According to r²SCAN, an O atom (bonded to 1 In and 2 Ga; 3.21 Å from the defect) at an O vacancy (charge +2; the missing O was bonded to 1 In, 1 Ga and 2 Zn; nearest metals In at 2.4 Å, Zn at 2.4 Å, Ga at 2.6 Å, Zn at 3.0 Å and Zn at 3.2 Å) in melt-quenched amorphous InGaZnO4 (quench rate 270 K/ps) (remark: such values missed their lab check; a learned potential made the glass) has an electric quadrupole coupling constant C_Q of the O-17 nucleus of 5.27 MHz and a quadrupolar asymmetry of 0.47.